formula; symmetry; theory; result
tetragonal ZrNiSi2; P4/nmm; HSE06 hybrid DFT; "elastic stiffness constant C33 194.6 GPa; elastic stiffness constant C44 124.6 GPa; ν_H 0.249; longitudinal wave speed c_L in a polycrystal 6.747 km/s; polycrystalline transverse sound velocity 3.899 km/s; elastic-constant Debye temperature T_D 522.0 K"
hexagonal Ru4CuAl5; P-6m2; DFT (PBEsol); "elastic stiffness constant C33 335.5 GPa; elastic stiffness constant C44 109.9 GPa; ν_H 0.267; longitudinal wave speed c_L in a polycrystal 6.565 km/s; polycrystalline transverse sound velocity 3.700 km/s; elastic-constant Debye temperature T_D 512.0 K"
tetragonal SrLaPd2; P4/mmm; GAM; "elastic stiffness constant C33 71.39 GPa; elastic stiffness constant C44 15.62 GPa; ν_H 0.304; longitudinal wave speed c_L in a polycrystal 3.106 km/s; polycrystalline transverse sound velocity 1.648 km/s; elastic-constant Debye temperature T_D 181.7 K"
tetragonal CrNi4; I4/m; DFT (PBEsol); "elastic stiffness constant C33 346.9 GPa; elastic stiffness constant C44 171.2 GPa; ω_max(Γ) of the simulation cell 291.8 cm^-1; ν_H 0.297; longitudinal wave speed c_L in a polycrystal 6.688 km/s; polycrystalline transverse sound velocity 3.593 km/s"
TiSi4C5; I-4m2; DFT (PBEsol); "elastic stiffness constant C33 352.6 GPa; elastic stiffness constant C44 83.43 GPa; ν_H 0.285; longitudinal wave speed c_L in a polycrystal 10.14 km/s; polycrystalline transverse sound velocity 5.555 km/s; elastic-constant Debye temperature T_D 832.8 K"
tetragonal TaZrN; P4/nmm; r2SCAN meta-GGA; "elastic stiffness constant C33 270.5 GPa; elastic stiffness constant C44 40.31 GPa; ν_H 0.350; longitudinal wave speed c_L in a polycrystal 5.252 km/s; polycrystalline transverse sound velocity 2.522 km/s; elastic-constant Debye temperature T_D 343.7 K"
rhombohedral VB3; R-3m; DFT (PBEsol); "elastic stiffness constant C33 263.0 GPa; elastic stiffness constant C44 222.1 GPa; ν_H 0.206; longitudinal wave speed c_L in a polycrystal 10.80 km/s; polycrystalline transverse sound velocity 6.567 km/s; elastic-constant Debye temperature T_D 1070 K"
tetragonal YTaSb; P4/nmm; DFT (PBEsol); "elastic stiffness constant C33 198.3 GPa; elastic stiffness constant C44 63.59 GPa; direction-averaged ω_p 3.698 eV; unscreened plasma energy in the basal plane 4.031 eV; ω_p ∥ c 2.918 eV; (ρλ)_avg over directions 19.05 10⁻¹⁶ Ω m²"
trigonal Hg4Si3GeTe4; P3m1; rVV10; "elastic stiffness constant C33 25.16 GPa; elastic stiffness constant C44 12.24 GPa; ω_max(Γ) of the simulation cell 224.8 cm^-1; mixing enthalpy with respect to P3m1 HgGeTe and P3m1 HgSiTe -0.576 meV per atom; ν_H 0.246; longitudinal wave speed c_L in a polycrystal 1.889 km/s"
rhombohedral Zn3CdC4N8; R-3m; DFT (PBEsol); "elastic stiffness constant C33 363.0 GPa; elastic stiffness constant C44 11.41 GPa; ω_max(Γ) of the simulation cell 2064 cm^-1; mixing enthalpy with respect to R-3m CdCN2 and R-3m ZnCN2 14.58 meV per atom; ν_H 0.378"
trigonal InAlBAs3; P3m1; DFT (PBEsol); "elastic stiffness constant C33 180.8 GPa; elastic stiffness constant C44 32.64 GPa; ν_H 0.287; Vickers hardness (empirical model) 5.474 GPa; longitudinal wave speed c_L in a polycrystal 4.982 km/s; polycrystalline transverse sound velocity 2.722 km/s"
rhombohedral KRhTe2; R-3m; DFT (PBEsol); "elastic stiffness constant C33 50.28 GPa; elastic stiffness constant C44 20.20 GPa; ν_H 0.277; longitudinal wave speed c_L in a polycrystal 3.557 km/s; polycrystalline transverse sound velocity 1.976 km/s; elastic-constant Debye temperature T_D 217.3 K"
hexagonal Zr4InB2Se; P-6m2; DFT (PBEsol); "elastic stiffness constant C33 212.1 GPa; elastic stiffness constant C44 74.65 GPa; ν_H 0.241; longitudinal wave speed c_L in a polycrystal 5.712 km/s; polycrystalline transverse sound velocity 3.335 km/s; elastic-constant Debye temperature T_D 419.2 K"
tetragonal ordered GaP0.4As0.6; I-4m2; DFT (PBEsol); "elastic stiffness constant C33 119.2 GPa; elastic stiffness constant C44 59.59 GPa; ν_H 0.242; Vickers hardness (empirical model) 7.129 GPa; longitudinal wave speed c_L in a polycrystal 5.327 km/s; polycrystalline transverse sound velocity 3.109 km/s"
tetragonal InGaAsBi; P-4m2; DFT (PBEsol); "elastic stiffness constant C33 69.21 GPa; elastic stiffness constant C44 24.60 GPa; ν_H 0.313; longitudinal wave speed c_L in a polycrystal 3.384 km/s; polycrystalline transverse sound velocity 1.766 km/s; elastic-constant Debye temperature T_D 189.7 K"
trigonal TiP2O6F2; P-3; rVV10; "elastic stiffness constant C33 27.66 GPa; elastic stiffness constant C44 20.41 GPa"